Calculated properties

Calculations on NaNiSn3 (Pm-3m) with r²SCAN yield a volume of 25.2 Å³/atom.
Calculations on CsTlCl2 (Imma) with r²SCAN+rVV10 yield a magnetic moment of 0.00 μB/atom.
Calculations on TlGeCl3 (R3m) with r²SCAN yield a formation energy of -0.99 eV/atom.
With r²SCAN, we obtain for NaVCl3 (Cmcm) a formation energy of -1.76 eV/atom.